DFT results

Q: What does transition-state theory on r2SCAN+rVV10 (no better than guessing on published processes) give for the initial uptake of ZrCl4 after the inhibitor butanethiol (100 Pa; a layer with a one-molecule gap in each cell wherever it stays) on clean TiN(100) versus amorphous SiO<sub>2</sub> with a surface OH density of 4.1 per nm² (precursor partial pressure 10 Pa) (remark: this method missed its lab check on sticking probabilities; first steps on ideal surfaces, not a film's selectivity; one patch of a glass that a learned potential made; the slab has a lower form; this approach missed its lab check on selectivity; uptake on TiN(100) is rough)?
A: The log₁₀ of the uptake selectivity ratio, TiN(100) over SiO<sub>2</sub>, at 150 °C is -14.3, the log₁₀ of the uptake selectivity ratio, TiN(100) over SiO<sub>2</sub>, at 250 °C is -12.5 and the log₁₀ of the uptake selectivity ratio, TiN(100) over SiO<sub>2</sub>, at 350 °C is -11.3.